Calculated properties

We ran r2SCAN on a Ga atom (bonded to 5 O; 3.92 Å from the defect) at interstitial H (charge +1; as a hydroxyl; nearest metals Ga at 2.4 Å, Ga at 2.5 Å, Ga at 2.6 Å, In at 2.8 Å and Zn at 2.8 Å) in a-In–Ga–Zn–O with cation ratio In:Ga:Zn = 2:3:1 (remark: such values missed their lab check; a learned potential made the glass) and found that its quadrupole interaction constant C_Q of the ⁷¹Ga nucleus is -23.0 MHz and its electric field gradient asymmetry parameter is 0.50.
We ran r2SCAN on a Ga atom (bonded to 4 O; 3.53 Å from the defect) at interstitial H (charge +1; as a hydroxyl; nearest metals In at 2.7 Å, In at 2.8 Å, Zn at 2.8 Å, Zn at 2.8 Å and Ga at 3.1 Å) in a-In–Ga–Zn–O with cation ratio In:Ga:Zn = 2:1:3 (remark: such values missed their lab check; a learned potential made the glass; includes a lasting rearrangement of the glass) and found that its quadrupole interaction constant C_Q of the ⁷¹Ga nucleus is 15.8 MHz and its electric field gradient asymmetry parameter is 0.40.
We ran HSE06 on r2SCAN geometries on a Ga atom (bonded to 4 O and 1 H; to 4 O without the defect; 2.17 Å from the defect) at an O vacancy with one H 3.4 Å away (charge +1; as H on metal; the missing O was bonded to 2 Ga and 1 Zn; the metals nearest to the vacant site are Ga at 1.7 Å, Ga at 2.0 Å, Zn at 2.1 Å, Ga at 3.3 Å and Zn at 3.4 Å) in amorphous Ga-Zn oxide (Ga:Zn = 2:1) (remark: such values missed their lab check; a learned potential made the glass) and found that its quadrupole interaction constant C_Q of the ⁷¹Ga nucleus is 23.3 MHz.
We ran r2SCAN on a Ga atom (bonded to 4 O; 3.69 Å from the defect) at an O vacancy holding one H (charge +1; as H on metal; the missing O was bonded to 1 In and 2 Ga; nearest metals Ga at 1.9 Å, In at 2.2 Å, Ga at 2.3 Å, Ga at 3.1 Å and Ga at 3.7 Å) in amorphous In-Ga oxide (In:Ga = 1:2) (remark: such values missed their lab check; a learned potential made the glass) and found that its quadrupole interaction constant C_Q of the ⁷¹Ga nucleus is 17.5 MHz and its electric field gradient asymmetry parameter is 0.57.
We ran r2SCAN on a Ga atom (bonded to 4 O at 1.81 to 1.90 Å) in amorphous indium gallium oxide with an atomic In:Ga ratio of 1:5 (quenched structure 6, no defects) (remark: such values missed their lab check; a learned potential made the glass) and found that its quadrupole interaction constant C_Q of the ⁷¹Ga nucleus is -19.9 MHz and its electric field gradient asymmetry parameter is 0.45.
When a Ga atom (bonded to 4 O; 2.22 Å from the defect) at an O vacancy (charge +2; the missing O was bonded to 2 Ga and 1 Zn; nearest metals Zn at 2.0 Å, Ga at 2.2 Å, Ga at 2.9 Å, Zn at 3.3 Å and Ga at 3.5 Å) in amorphous gallium zinc oxide with an atomic Ga:Zn ratio of 1:1 is calculated with r2SCAN (remark: such values missed their lab check; a learned potential made the glass), the quadrupole interaction constant C_Q of the ⁷¹Ga nucleus is 26.1 MHz and the electric field gradient asymmetry parameter is 0.43.
We ran LAK on r2SCAN geometries on a Ga atom (bonded to 5 O; 3.59 Å from the defect) at an O vacancy holding two H (charge 0; as two H on metals; the missing O was bonded to 3 Ga; nearest metals Ga at 1.9 Å, Ga at 2.1 Å, Ga at 2.6 Å, Ga at 3.0 Å and Ga at 3.4 Å) in amorphous gallium zinc oxide with an atomic Ga:Zn ratio of 5:1 (remark: such values missed their lab check; a learned potential made the glass) and found that its quadrupole interaction constant C_Q of the ⁷¹Ga nucleus is 19.5 MHz.
When a Ga atom (bonded to 5 O; 3.28 Å from the defect) at interstitial H (charge -1; as H on metal; nearest metals Ga at 1.5 Å, Ga at 2.6 Å, Ga at 2.6 Å, In at 2.9 Å and Zn at 3.2 Å) in a-In–Ga–Zn–O with cation ratio In:Ga:Zn = 1:4:1 is calculated with r2SCAN (remark: such values missed their lab check; a learned potential made the glass; usually not the lowest form at this charge; includes a lasting rearrangement of the glass), the quadrupole interaction constant C_Q of the ⁷¹Ga nucleus is -20.1 MHz and the electric field gradient asymmetry parameter is 0.26.